Calculated properties

| Formula | Symmetry | Case | Theory | Result |
|---|---|---|---|---|
| WS₂ | - | two-dimensional crystal, +4.5% uniaxial strain along the shortest lattice vector, other dimensions fixed | GFN1-xTB (tight binding) | E_strain 19.45 meV per atom; 2D uniaxial stress σ (positive in tension) 4.398 N/m |
| BiSb₃Se₂Te₄ | R3m | ε_biax = -4.5% in the (0001) plane, all other strains zero | PET-OMat-S+D3(BJ) (machine-learned potential) | E_strain 34.81 meV per atom; average in-plane stress (tensile positive) -4.504 GPa |
| anatase-type ZrO₂ | I4₁/amd | -1% isotropic strain within the (001) plane | SevenNet-0 (machine-learned potential) | E_strain 2.106 meV per atom; average in-plane stress (tensile positive) -2.279 GPa |
| VAl3O6 | R3 | +1% biaxial strain in the (0001) plane | PET-OMat-S+D3(BJ) (machine-learned potential) | E_strain 2.808 meV per atom; average in-plane stress (tensile positive) 4.887 GPa |